Simulation summary

tetragonal NbPO₅ (niobium oxyphosphate) (P4/nmm) by PBEsol (remark: doubtful: it includes the strain energy of another functional's geometry) -> formation energy from the elements -2.55 eV atom⁻¹
Li2TeO4 (Cmcm) by r²SCAN -> formation energy from the elements -1.57 eV atom⁻¹
monoclinic Ga₂B₂N₂SbAs (Pm) by r²SCAN -> formation energy from the elements -0.13 eV atom⁻¹
PtNi2 (P2/m) by PBEsol -> formation energy from the elements -0.05 eV atom⁻¹
tetragonal Ni₁₂AlGeSi₂ (I4/mmm) by PBEsol (remark: doubtful: it includes the strain energy of another functional's geometry) -> formation energy from the elements -0.44 eV atom⁻¹
tetragonal MoNi (P4/mmm) by PBE (remark: doubtful: it includes the strain energy of another functional's geometry) -> formation energy from the elements 0.03 eV atom⁻¹
monoclinic Cs₃LaLu₂S₆ (C2/m) by PBEsol -> formation energy from the elements -1.87 eV atom⁻¹
triclinic Fe₄SbAs₃S₄ (P1) by PET-OMat-S (machine-learned potential) -> formation energy from the elements -0.41 eV atom⁻¹
orthorhombic Sc₂AlN₃ (Cmc2₁) by revPBE -> formation energy from the elements -1.65 eV atom⁻¹
orthorhombic CdHg₃I₅Br₃ (Pmm2) by LDA -> formation energy from the elements -0.77 eV atom⁻¹
HfZr2N3 (P-3m1) by PBE (remark: doubtful: it includes the strain energy of another functional's geometry) -> formation energy from the elements -1.94 eV atom⁻¹
hexagonal SnO₂ (tin dioxide) (P6₃/mmc) by MACE-MPA-0 (machine-learned potential) -> formation energy from the elements -1.36 eV atom⁻¹ [experimental value: SnO2 (rutile, P42/mnm): formation enthalpy = -138.8 kcal/mol, or -2.006 eV/atom]
monoclinic Zr₂O₂STe (P2₁) by PBEsol (remark: doubtful: it includes the strain energy of another functional's geometry) -> formation energy from the elements -2.29 eV atom⁻¹
orthorhombic Ti₂N₂FBr (Pmm2), two-dimensional (2D) nanosheet, 1 layer by SevenNet-0+D3(BJ) (machine-learned potential) -> formation energy from the elements -1.84 eV atom⁻¹
tetragonal In₃Al₂P₅ (I-4m2) by PBE (remark: doubtful: it includes the strain energy of another functional's geometry) -> formation energy from the elements -0.36 eV atom⁻¹
rhombohedral Cd₅S₃SeTe (R3m) by r²SCAN (remark: doubtful: it includes the strain energy of another functional's geometry) -> formation energy from the elements -0.73 eV atom⁻¹